DFT results

YInTeSe [R3m] by optB88-vdW => calculated electronic gap between occupied and empty levels 0.152 eV
TaNbVCN2 [Pm] by PET-OMat-S (machine-learned potential) => volume 11.1 Å³/atom
As4SeS5, sheet by revTPSS (remark: doubtful: it includes the strain energy of another functional's geometry) => E_mix (reference: As2Se3 and As2S3 sheets of the same type) -4.293 meV/atom
ordered K1.5Rb0.5NiO2 [Amm2] by PBE => mean separation ⟨d⟩ between potassium and its 5 closest neighbors 2.875 Å
SiC [Imm2], under -3% of biaxial strain in the (110) plane by RPBE => calculated width of the largest electronic gap close to EF 0.901 eV, calculated electronic gap between occupied and empty levels 0.901 eV; vs experimental value: unstrained SiC (4H, P63mc): band gap 3.23 eV (300 K)
B2 MgAu [Pm-3m], Zn-for-Au substitution, 1 in 16 by r2SCAN => DOS near EF (about ±0.4 eV) 0.275 states/eV per atom
V3Cr3Si2 [R32] by SCAN (remark: doubtful: it includes the strain energy of another functional's geometry) => energy relative to the composition-weighted average of V3Si and Cr3Si in their Pm-3n forms -57.26 meV/atom
ordered W0.25Mo0.75S2 [P-6m2] by LDA => calculated width of the largest electronic gap close to EF 0.724 eV, calculated electronic gap between occupied and empty levels 0.724 eV
MgCoF4 [Cmmm] by PBEsol => volume 11.3 Å³/atom
Hf3SnS8 [P-3m1], neutral missing Hf atom (site 2 of 2), 36-atom cell, from the pure elements by PBE+D3(BJ) => defect formation energy 9.41 eV
YScN2 [P4/mmm], O-for-N substitution (next to 4 Sc and 2 Y), 1 in 16 by PBEsol => cell length a 3.316 Å, c 4.658 Å, average of the 6 shortest interatomic distances from the doping site 2.385 Å, relative change in volume per atom -0.226 %
Ti2NbCN2 [P3m1], Se substituting for C, 1 in 4 by PBE => substitutional energy 2.90 eV
NbOBrI [C2], 2D sheet, 1 layer by HSE06 => valence band maximum below the vacuum level 6.09 eV
RuNiGe2 [P21/m], (001) surface, 12.6 Å film by PET-OMat-S (machine-learned potential) => surface energy σ 1.44 J/m2
YThNi4B4C2 [Cmmm] by SevenNet-0 (machine-learned potential) => polycrystalline shear wave velocity 2.703 km/s, Debye temperature from elastic wave velocities 404.8 K
ordered Mg0.6Zn0.4O [R-3m], neutral missing Zn atom, 40-atom cell, from the pure elements by MACE-MPA-0 (machine-learned potential) => defect formation energy 2.79 eV